{"compound": "Ga2SeTe4", "space_group": "#12", "method": "r²SCAN+D3(BJ)", "remark": "doubtful: the cell and its end members may not have kept one structure", "energy relative to the composition-weighted average of Ga2Se5 and Ga2Te5 in their C2/m forms [meV/atom]": 61.00}